| Compound | Case | Functional | Remark | Result |
|---|---|---|---|---|
| NH/TiN(111) (1 ML, bulk-continuation N sites) | Si atom (in SiH2; bonded to 2 H, and to 2 N of the surface) of reacted SiH2I2 (split into SiH2 (on N) and 2 × I (with no bond to the surface)), adsorbed at an areal density of 1.08/nm² | r2SCAN+rVV10 | an idealized termination; other products may be lower | minimum Si–H bond length 1.47 Å; longest Si–H bond length 1.48 Å; adsorbate–surface Si–N bond length 1.79 Å; perpendicular height above the outermost heavy atom of the adsorbate-free substrate 1.4 Å |
| bare (0001)-oriented titanium surface | Si atom (in C4H10NSi; bonded to N and 2 C, and to 2 Ti of the surface) of reacted SiMe2(NMe2)2 (split into C4H10NSi (on Ti), 2 × H (on Ti) and C2H6N (on Ti)), adsorbed at an areal density of 0.84/nm² | RPBE ΔSCF on r2SCAN+rVV10 geometries | not checked against measurements; other products may be lower | core-level Si 2p3/2 binding-energy shift (relative to Si bonded to 2 N and 2 C in gaseous SiMe2(NMe2)2, after adding the adsorbate-free surface's work function) -1.38 eV |
| the reaction CH2CHNCCH2* → CH2CNCCH2* + H* on Co/Si-terminated CoSi2(110) | - | rev-vdW-DF2 | this method missed its lab check; the surface itself rearranges | intrinsic activation energy of the surface step, from the adsorbed reactant 0.81 eV |
| gaseous PH(NH2) | name: amidohydridophosphorus | binary-encounter-Bethe (BEB) theory on G0W0 levels//ωB97X-D3(BJ) | not checked against measurements; a structure keeps a stray imaginary mode | total electron-impact ionization cross section at 50 eV 7.08 Å²; total electron-impact ionization cross section at 70 eV 7.22 Å²; total electron-impact ionization cross section at 100 eV 6.81 Å²; total electron-impact ionization cross section at 200 eV 5.18 Å²; total electron-impact ionization cross section at 500 eV 2.95 Å²; total electron-impact ionization cross section at 1000 eV 1.76 Å² |